Calculated properties

According to hybrid DFT (HSE06), the (010) surface of CsRbPdSe2 [Imm2] (11.4 Å film) has a mean nearest-neighbour distance of 2.867 Å, a film thickness measured between the outermost atomic centers of 10.72 Å and a shortest interatomic distance of 2.506 Å.

At the DFT (PBEsol) level, YZrGe [I4/mmm, tetragonal] shows a DOS near E$_{F}$ (about ±0.4 eV) of 0.993 states/eV per atom.

According to DFT (r2SCAN), Ti$_{3}$SnC(100) surface [P4/mbm, tetragonal] (8.9 Å slab) has a γ$_{surf}$ of 2.07 J/m^2.

According to DFT (PBEsol), Mg$_{4}$VO$_{5}$ [I4/m, tetragonal] (remark: not the ground state) has a formation energy per atom of -2.51 eV/atom.